First-principles data

In2SiS5 (space group P1) by r2SCAN+rVV10 => theoretical VBM–CBM gap 1.79 eV
SiN<sub>2</sub>O<sub>7</sub> (space group P-1) by r2SCAN+rVV10 (remark: the magnetic order is undecided) => net spin moment 0.00 Bohr magnetons per atom
(001)-oriented intermetallic Y<sub>12</sub>Fe<sub>2</sub>Ru<sub>3</sub>Pb surface (space group Immm) by r2SCAN => surface formation energy 1.05 J/m^2
MgCuGe<sub>3</sub>N<sub>5</sub> (space group Cmcm) by r2SCAN => net spin moment 0.00 Bohr magnetons per atom
FeVB<sub>2</sub>O<sub>6</sub> (space group R-3) by HSE06 => net spin moment 0.30 Bohr magnetons per atom
Co2Pt3 (space group P-3m1) by r2SCAN => average volume per atom 13.9 Å^3/atom
B8 iron(II) oxide by r2SCAN+rVV10 => net spin moment 0.00 Bohr magnetons per atom
SbTeSe (space group C2/m) by vdW-DF3-opt2 => mass density 6.08 g/cc, energy above the convex hull of competing phases 69 meV atom⁻¹, density of states at the Fermi level 0.27 per eV per atom
niobium cobalt cadmium phosphide (NbCo<sub>2</sub>CdP<sub>3</sub>) (space group Pm) by r2SCAN+rVV10 => average volume per atom 14.2 Å^3/atom
magnesium manganese rhodium phosphide (MgMn<sub>2</sub>Rh<sub>2</sub>P<sub>4</sub>) (space group P2<sub>1</sub>/m) by r2SCAN+rVV10 => average volume per atom 14.5 Å^3/atom
strontium tungsten germanide (SrW<sub>5</sub>Ge<sub>3</sub>) (space group P4/mmm) by r2SCAN => ΔE<sub>f</sub> 0.14 eV atom⁻¹
intermetallic HfZrMoAu (space group P4/nmm) by r2SCAN => bulk modulus B<sub>0</sub> 154 GPa
WBa<sub>2</sub>PN<sub>5</sub> (space group Pnma) by r2SCAN => average volume per atom 18.6 Å^3/atom
CaGeO3 perovskite (space group Pnma) by TASK => theoretical min. direct gap minus E<sub>g</sub> (TASK mGGA) 0.07 eV
gallium titanium oxide (GaTi<sub>3</sub>O<sub>6</sub>) (space group P6<sub>3</sub>/mcm) by r2SCAN+U => net spin moment 0.00 Bohr magnetons per atom
Rh2WO7 (space group P21) by PET-OMat, harmonic, on a structure that the potential relaxed and DFT didn't => MLIP-predicted lowest ω<sub>opt</sub>(Γ) (< 0 if imaginary) 28 cm-1, ML-potential frequency of the top Gamma-point phonon excluding the LO shift 991 cm-1, lowest vibrational wavenumber among modes that double the unit cell (machine-learned force field, negative when imaginary) 14 cm-1, imaginary soft-mode frequency from an ML potential (most negative value, 0 if none) 0 cm-1, upper limit of the phonon spectrum predicted by an ML potential 1016 cm-1, mean phonon frequency ⟨ω⟩ (MLIP) 394 cm-1